First-principles data

[r²SCAN+rVV10] Hf5Si3 (10-11)/ZrAl3 (101): work of separation = 3.26 J/m^2, minimum atom–atom distance between film and substrate = 2.48 Å, ΔΦ (film relative to the substrate) = -0.68 eV
[r²SCAN with HSE06 band edges] ZrB2/Ge (100) Schottky contact (remark: this method failed its lab check): electron barrier height = 0.55 eV, hole barrier height = 0.10 eV
[r²SCAN+rVV10] TiAl (101) coating on NiSi2 (110) (remark: this method failed its lab check): work of separation = 3.24 J/m^2, interfacial work of adhesion (bounded above by 2γ of the metal) = 3.24 J/m^2, wetting angle = 54 degrees
[HSE06] C in place of Ge at the interface of GaAs on Ge(110), 1.46×10¹⁴ per cm²: energy with respect to the main interfacial site when replacing Ge in the germanium interior = 0.21 eV, ΔE vs. main interface site (Ge site, atomic layer 1 of Ge) = 0.00 eV
[r²SCAN+rVV10 with HSE06 band edges] P41212 SiO2(101) on P63/mmc WSe2(0001): valence-band offset (film minus the substrate) = -4.41 eV, conduction-band offset (film minus the substrate) = 1.73 eV
[HSE06] Y3Si5(0001)/Si(111) contact with Ga dopant atoms on interfacial Si sites, 1.3×10¹⁴ cm⁻² (remark: a nearly equal site gives another shift; an idealized interface; the same calculation in r2SCAN failed its lab check): ΔSBH for electrons (doped − undoped) = 0.27 eV
[r²SCAN+rVV10 with HSE06 band edges] V (110) coating on corundum-type Al2O3 (01−12): electron barrier height = 3.52 eV
[r²SCAN+rVV10 with HSE06 band edges] Fd-3m Ge(110) on Pnma Sb2S3(100): valence-band offset (film minus the substrate) = 1.62 eV, conduction-band offset (film minus the substrate) = 0.51 eV